Simulation summary

Formula, Symmetry, Case, Functional, Magnetic moment [μB per atom]
trigonal Fe2Co, "P-3m1, #164", +2.4% (0001) biaxial strain, DFT (PBEsol), 2.30